{"compound": "bare W(110) slab", "system": "surface W atom (bonded to H and 10 W, and to Si of the adsorbate; 0.1 Å above the adsorbate-free surface's top heavy atom; one of 3 alike) beside reacted SiH4 (split into SiH3 (on W) and H (on W)), coverage 0.88 × 10¹⁴ cm⁻²", "method": "PBEsol ΔSCF on r2SCAN+rVV10 geometries", "remark": "its lab check passed, but had no case like this; other products may be lower", "Fermi-referenced W 4f7/2 XPS binding energy calibrated to a single measured peak [eV]": 31.12, "W 4f7/2 core-level shift with respect to the substrate line [eV]": -0.27}
{"compound": "m-HfO2(010) between two W(110) contacts (5.6 extra O/nm²)", "system": "W atom (bonded to 1 O at 2.04 Å and 10 W at 2.71 to 3.18 Å; bonded to the added O; 4.4 Å into the electrode from the electrode's outer plane) at interstitial O (3.5 Å into the electrode from the electrode's outer plane) in a stack", "method": "LAK ΔSCF on r2SCAN geometries", "remark": "atoms' shifts narrowly missed their lab check; one small model of the interface", "XPS binding energy of W 4f7/2 with respect to the Fermi level, calibrated to a single experimental line [eV]": 31.40, "W 4f core-electron binding energy (CEBE) minus its mean inside the electrode without the defect [eV]": 0.24}